B3InSb4 in Pmm2
functional: DFT-PBE
mean density of states in a window of roughly ±0.4 eV centred on E_F: 0.157 states/eV per atom

pyrite PdSe2, Co incorporated on the Pd sublattice (CoPd), 1-in-8 replacement
functional: DFT-PBE
mean density of states in a window of roughly ±0.4 eV centred on E_F: 0.581 states/eV per atom

CTaW2 in R-3m
functional: DFT-PBEsol
mean density of states in a window of roughly ±0.4 eV centred on E_F: 0.583 states/eV per atom

AlAsGaN in P3m1
functional: r²SCAN+SOC
mean density of states in a window of roughly ±0.4 eV centred on E_F: 0.108 states/eV per atom

HfTiSe2Te2 in P3m1, Sb substituting for Te (next to 3 Ti), 1 in 8
functional: optB86b-vdW
mean density of states in a window of roughly ±0.4 eV centred on E_F: 0.398 states/eV per atom

MoNb2S8W in Pmm2, Se incorporated on the S sublattice (SeS) (next to 1 Nb and 2 W), 1-in-16 replacement
functional: r²SCAN+D3(BJ)
mean density of states in a window of roughly ±0.4 eV centred on E_F: 0.397 states/eV per atom

Ta6B4AlSi in C2/m
functional: DFT (LDA)
mean density of states in a window of roughly ±0.4 eV centred on E_F: 0.365 states/eV per atom

La5Pb3 in P63/mcm, Al incorporated on the Pb sublattice (AlPb), 1-in-12 replacement
functional: DFT-PBE
mean density of states in a window of roughly ±0.4 eV centred on E_F: 1.126 states/eV per atom

LaPd2Sb2 in P4/nmm, neutral Sb vacancy (VSb) (5-fold site), 30-atom host supercell
functional: DFT-PBEsol
mean density of states in a window of roughly ±0.4 eV centred on E_F: 0.499 states/eV per atom

L12 Pt3Y in Pm-3m, neutral Y vacancy (VY), 32-atom host supercell
functional: DFT-PBEsol
mean density of states in a window of roughly ±0.4 eV centred on E_F: 0.729 states/eV per atom

CNNbV in R3m
functional: DFT-r2SCAN
mean density of states in a window of roughly ±0.4 eV centred on E_F: 0.444 states/eV per atom

AgAuCd4Li2 in R3m
functional: TPSS
mean density of states in a window of roughly ±0.4 eV centred on E_F: 0.308 states/eV per atom

Ni8SnGeSi6 in Amm2
functional: DFT-r2SCAN
mean density of states in a window of roughly ±0.4 eV centred on E_F: 0.295 states/eV per atom
Ni4GeSi3–Ni4SnSi3 mixing energy (Pmm2 endmembers as reference): 4.390 meV/atom

rocksalt NSc, neutral Sc vacancy (VSc), 32-atom host supercell
functional: AM05
mean density of states in a window of roughly ±0.4 eV centred on E_F: 0.257 states/eV per atom

Co2NiSi6 in P-3m1, Sb incorporated on the Si sublattice (SbSi) (next to 1 Co and 3 Ni), 1-in-24 replacement
functional: DFT-r2SCAN
mean density of states in a window of roughly ±0.4 eV centred on E_F: 0.200 states/eV per atom

AlB2-type B2Zr
functional: DFT-PBE
mean density of states in a window of roughly ±0.4 eV centred on E_F: 0.098 states/eV per atom
Drude plasma energy ħω_p averaged over directions: 4.381 eV
unscreened plasma energy in the basal plane: 4.454 eV
bare c-axis plasma frequency ω_p,c: 4.233 eV
ρ_0λ averaged over transport directions: 23.16 10⁻¹⁶ Ω m²
(ρλ)_ab: 22.33 10⁻¹⁶ Ω m²

NbVN2 in P-6m2, Ta substituting for Nb, 11.1% Ta
functional: DFT-r2SCAN
mean density of states in a window of roughly ±0.4 eV centred on E_F: 0.179 states/eV per atom

A15 SiV3 in Pm-3n
functional: optB88-vdW
mean density of states in a window of roughly ±0.4 eV centred on E_F: 1.278 states/eV per atom

γ′-AlPt3
functional: PBE+rVV10L
mean density of states in a window of roughly ±0.4 eV centred on E_F: 0.608 states/eV per atom

MoN3TaW in R3
functional: DFT (LDA)
mean density of states in a window of roughly ±0.4 eV centred on E_F: 0.481 states/eV per atom

Hf3Mo2N6Zr in R3
functional: DFT-r2SCAN
mean density of states in a window of roughly ±0.4 eV centred on E_F: 0.430 states/eV per atom

Al2GaInSb4 in P222
functional: DFT-r2SCAN
mean density of states in a window of roughly ±0.4 eV centred on E_F: 0.350 states/eV per atom

MoSi8W3 in Pmmm, Ge incorporated on the Si sublattice (GeSi) (next to 5 Si and 5 W), 1-in-16 replacement
functional: rev-vdW-DF2
mean density of states in a window of roughly ±0.4 eV centred on E_F: 0.149 states/eV per atom

TaWSSe3 in P3m1, neutral Ta vacancy, 24-atom cell
functional: optB88-vdW
mean density of states in a window of roughly ±0.4 eV centred on E_F: 0.308 states/eV per atom